With PBEsol, we obtain for Cu2InAlSe4 in I-4 a volume of 23 Å³/atom.